S8Si3Sn [P1, no. 1] by r2SCAN+rVV10 → density 2.75 g/cm³, cohesive energy 4.21 eV/atom
V2CN [R3m] by DFT (r2SCAN) → density 6.04 g/cm³, energy above competing phases 104 meV/atom, cohesive energy 6.31 eV/atom, states at Fermi level 0.44 per eV per atom
F7LiMgV [Imma, no. 74] by r2SCAN+U → density 2.68 g/cm³, energy above competing phases 55 meV/atom
Be3NiRu2 [P63/mmc, no. 194] by DFT (r2SCAN) → density 8.04 g/cm³, cohesive energy 5.10 eV/atom, states at Fermi level 0.72 per eV per atom
CoGe2Rh [P21/m, no. 11] by DFT (r2SCAN) → density 9.01 g/cm³, energy above competing phases 18 meV/atom, cohesive energy 4.79 eV/atom, states at Fermi level 0.31 per eV per atom
Cu3LuSe3 [P-31m, no. 162] by DFT (r2SCAN) → density 7.45 g/cm³, energy above competing phases 30 meV/atom, cohesive energy 4.19 eV/atom [expt.: Cu3LuSe3 (trigonal, Cu2Gd2/3Se2 type): density = 7.33 g/cm³ (X-ray)]
half-Heusler LiCdAs [F-43m] by DFT (r2SCAN) → density 5.22 g/cm³, energy above competing phases -73 meV/atom, cohesive energy 2.43 eV/atom
Sr4Fe4O11 [Cmmm] by r2SCAN+U → density 5.31 g/cm³, states at Fermi level 0.099 per eV per atom
BaMg2P2 [Pnma] by r2SCAN+rVV10 → density 3.42 g/cm³, energy above competing phases 27 meV/atom, cohesive energy 3.70 eV/atom
N2NbSr [R-3m, no. 166], no spin by DFT (PBE) → density 6.47 g/cm³, cohesive energy 5.73 eV/atom, states at Fermi level 0.47 per eV per atom
HfIr [P21/m, no. 11] by DFT (r2SCAN) → density 17.45 g/cm³, energy above competing phases 50 meV/atom, cohesive energy 7.75 eV/atom, states at Fermi level 0.42 per eV per atom
NiSc5Si2 [Ima2, no. 46] by DFT (r2SCAN) → density 3.67 g/cm³, energy above competing phases 26 meV/atom, cohesive energy 4.90 eV/atom, states at Fermi level 0.63 per eV per atom
Li2Ni3CuB3 [C222] by DFT (r2SCAN) → density 5.44 g/cm³, energy above competing phases 27 meV/atom, cohesive energy 4.68 eV/atom, states at Fermi level 0.19 per eV per atom
AgCl6Co2 [C2/m, no. 12] by r2SCAN+U → density 3.47 g/cm³, energy above competing phases 23 meV/atom
MnOF [Pmn21] by r2SCAN+rVV10 → density 4.63 g/cm³, cohesive energy 4.81 eV/atom
IrK4O3Te [P42/mmc, no. 131] by DFT (r2SCAN) → density 2.99 g/cm³, cohesive energy 3.54 eV/atom, states at Fermi level 0.132 per eV per atom
Cl8Cr3V [C2/m, no. 12] by r2SCAN+rVV10 → density 3.09 g/cm³, energy above competing phases 12 meV/atom, cohesive energy 3.74 eV/atom
FeN2 (iron pernitride) [Pnnm, no. 58] by DFT (r2SCAN) → density 5.77 g/cm³, energy above competing phases 269 meV/atom, cohesive energy 4.58 eV/atom, states at Fermi level 0.22 per eV per atom
BiClO2Pb [I4mm, no. 107] by r2SCAN+rVV10 → density 8.41 g/cm³, energy above competing phases 9 meV/atom, cohesive energy 4.02 eV/atom [expt.: BiClO2Pb (perite, Cmcm): density = 8.16 g/cm³]
Cl7Co2Mo [Cmcm, no. 63] by DFT (PBE) → density 2.81 g/cm³, energy above competing phases 21 meV/atom, cohesive energy 3.37 eV/atom
Li2O8V3W [C2/m, no. 12] by r2SCAN+U → density 5.29 g/cm³, energy above competing phases 28 meV/atom
Sr2GeWO6 [R3] by r2SCAN+rVV10 → density 5.79 g/cm³, energy above competing phases 177 meV/atom, cohesive energy 5.90 eV/atom
L21-AlNi2Ti by DFT (PBE) → density 6.22 g/cm³, cohesive energy 5.18 eV/atom, states at Fermi level 0.90 per eV per atom [expt.: density = 6.38 g/cm³ (DO3)]
NaO5TiV [C2/c, no. 15] by DFT (r2SCAN) → density 3.38 g/cm³, cohesive energy 5.89 eV/atom